Computed values

derived from AMSET without the carriers' screening of phonons (r2SCAN's bands fitted to HSE06's, with spin-orbit coupling), and from the phonons' Boltzmann equation (r2SCAN+rVV10) gives monoclinic Cd₄SiSe₆ (space group Cc, No. 9) a ZT_max (p-type, T = 600 K, κph scaled from 300 K) of 0.497.
derived from AMSET without the carriers' screening of phonons (r2SCAN's bands fitted to HSE06's, with spin-orbit coupling), and from the phonons' Boltzmann equation (r2SCAN) gives rhombohedral aluminium sulphide (space group R3̄c, No. 167) a ZT_max (p-type, T = 600 K, κph scaled from 300 K) of 0.118.
derived from AMSET without the carriers' screening of phonons (r2SCAN's bands fitted to HSE06's, with spin-orbit coupling), and from the phonons' Boltzmann equation (r2SCAN+rVV10) gives tetragonal ZnLi₂GeTe₄ (space group I4̄, No. 82) a ZT_max (p-type, T = 600 K, κph scaled from 300 K) of 0.322.
derived from AMSET without the carriers' screening of phonons (r2SCAN's bands fitted to HSE06's, with spin-orbit coupling), and from the phonons' Boltzmann equation (r2SCAN) gives tetragonal Si₂BP (space group I4̄2d, No. 122) a ZT_max (p-type, T = 600 K, κph scaled from 300 K) of 0.045.
derived from AMSET without the carriers' screening of phonons (r2SCAN's bands fitted to HSE06's, with spin-orbit coupling), and from the phonons' Boltzmann equation (r2SCAN) predicts that monoclinic Ga₂Ag₂Se₃S (space group C2, No. 5) has a ZT_max (p-type, T = 600 K, κph scaled from 300 K) of 0.845.
derived from AMSET without the carriers' screening of phonons (r2SCAN's bands fitted to HSE06's, with spin-orbit coupling), and from the phonons' Boltzmann equation (r2SCAN) predicts that Be2PN3 (space group Cmc21) has a ZT_max (p-type, T = 600 K, κph scaled from 300 K) of 0.0114.
derived from AMSET without the carriers' screening of phonons (r2SCAN's bands fitted to HSE06's, with spin-orbit coupling), and from the phonons' Boltzmann equation (r2SCAN+rVV10) predicts that tetragonal ZnHgTe₂ (space group I4̄2d, No. 122) has a ZT_max (p-type, T = 600 K, κph scaled from 300 K) of 0.897.
derived from AMSET without the carriers' screening of phonons (r2SCAN's bands fitted to HSE06's, with spin-orbit coupling), and from the phonons' Boltzmann equation (r2SCAN) gives hexagonal Bi₂Si₃O₉ (space group P6₃/m, No. 176) a ZT_max (p-type, T = 600 K, κph scaled from 300 K) of 0.074.
derived from AMSET without the carriers' screening of phonons (r2SCAN's bands fitted to HSE06's, with spin-orbit coupling), and from the phonons' Boltzmann equation (r2SCAN) gives monoclinic dialuminum triselenide (space group Cc, No. 9) a ZT_max (p-type, T = 600 K, κph scaled from 300 K) of 0.103.
derived from AMSET without the carriers' screening of phonons (r2SCAN's bands fitted to HSE06's, with spin-orbit coupling), and from the phonons' Boltzmann equation (r2SCAN+rVV10) gives MgCdTeSe (space group R3m) a ZT_max (p-type, T = 600 K, κph scaled from 300 K) of 0.121.
derived from AMSET without the carriers' screening of phonons (r2SCAN's bands fitted to HSE06's, with spin-orbit coupling), and from the phonons' Boltzmann equation (r2SCAN+rVV10) gives orthorhombic TaSr₃As₃O (space group Pnma, No. 62) a ZT_max (p-type, T = 600 K, κph scaled from 300 K) of 0.068.
derived from AMSET without the carriers' screening of phonons (r2SCAN's bands fitted to HSE06's, with spin-orbit coupling), and from the phonons' Boltzmann equation (r2SCAN) predicts that hexagonal SnKSb (space group P6₃mc, No. 186) has a ZT_max (p-type, T = 600 K, κph scaled from 300 K) of 0.495.
derived from AMSET without the carriers' screening of phonons (r2SCAN's bands fitted to HSE06's, with spin-orbit coupling), and from the phonons' Boltzmann equation (r2SCAN+rVV10) gives kesterite Ag2ZnGeS4 (space group I-4) a ZT_max (p-type, T = 600 K, κph scaled from 300 K) of 1.03.
derived from AMSET without the carriers' screening of phonons (r2SCAN's bands fitted to HSE06's, with spin-orbit coupling), and from the phonons' Boltzmann equation (r2SCAN+rVV10) predicts that orthorhombic Sc₂TeSe₂ (space group Immm, No. 71) has a ZT_max (p-type, T = 600 K, κph scaled from 300 K) of 0.113.
derived from AMSET without the carriers' screening of phonons (r2SCAN's bands fitted to HSE06's, with spin-orbit coupling), and from the phonons' Boltzmann equation (r2SCAN+rVV10) gives Sr5As2P6 (space group C2/m) (temperature: 600, bands: hse06, carriers: holes, doping: 19) a ZT_max (p-type, T = 600 K, κph scaled from 300 K) of 0.173.
derived from AMSET without the carriers' screening of phonons (r2SCAN's bands fitted to HSE06's, with spin-orbit coupling), and from the phonons' Boltzmann equation (r2SCAN+rVV10) gives tetragonal SnGa₄Sb₂Te (space group I4̄2m, No. 121) a ZT_max (p-type, T = 600 K, κph scaled from 300 K) of 0.332.
derived from AMSET without the carriers' screening of phonons (r2SCAN's bands fitted to HSE06's, with spin-orbit coupling), and from the phonons' Boltzmann equation (r2SCAN+rVV10) gives tetragonal KCsTe (space group P4/nmm, No. 129) a ZT_max (p-type, T = 600 K, κph scaled from 300 K) of 0.128.
derived from AMSET without the carriers' screening of phonons (r2SCAN's bands fitted to HSE06's, with spin-orbit coupling), and from the phonons' Boltzmann equation (r2SCAN) predicts that antiperovskite BiCa₃N (space group Pm3̄m, No. 221) has a ZT_max (p-type, T = 600 K, κph scaled from 300 K) of 0.141.
derived from AMSET without the carriers' screening of phonons (r2SCAN's bands fitted to HSE06's, with spin-orbit coupling), and from the phonons' Boltzmann equation (r2SCAN) gives Cu2MgSiSe2S2 (space group Pmn21) (temperature: 600, bands: hse06, carriers: holes, doping: 19) a ZT_max (p-type, T = 600 K, κph scaled from 300 K) of 0.314.
derived from AMSET without the carriers' screening of phonons (r2SCAN's bands fitted to HSE06's, with spin-orbit coupling), and from the phonons' Boltzmann equation (r2SCAN) predicts that tetragonal SnIn₂ZnP₄ (space group I4̄, No. 82) (temperature: 600, bands: hse06, carriers: holes, doping: 19) has a ZT_max (p-type, T = 600 K, κph scaled from 300 K) of 0.132.
derived from AMSET without the carriers' screening of phonons (r2SCAN's bands fitted to HSE06's, with spin-orbit coupling), and from the phonons' Boltzmann equation (r2SCAN+rVV10) predicts that zinc blende beryllium telluride has a ZT_max (p-type, T = 600 K, κph scaled from 300 K) of 0.0313.
derived from AMSET without the carriers' screening of phonons (r2SCAN's bands fitted to HSE06's, with spin-orbit coupling), and from the phonons' Boltzmann equation (r2SCAN+rVV10) predicts that CaCd2Se3 (space group Imm2) has a ZT_max (p-type, T = 600 K, κph scaled from 300 K) of 0.285.
derived from AMSET without the carriers' screening of phonons (r2SCAN's bands fitted to HSE06's, with spin-orbit coupling), and from the phonons' Boltzmann equation (r2SCAN+rVV10) predicts that orthorhombic Be₂ZnTe₃ (space group Imm2, No. 44) (temperature: 600, bands: hse06, carriers: holes, doping: 19) has a ZT_max (p-type, T = 600 K, κph scaled from 300 K) of 0.091.
derived from AMSET without the carriers' screening of phonons (r2SCAN's bands fitted to HSE06's, with spin-orbit coupling), and from the phonons' Boltzmann equation (r2SCAN) gives KCuZrS3 (space group Cmcm) a ZT_max (p-type, T = 600 K, κph scaled from 300 K) of 0.158.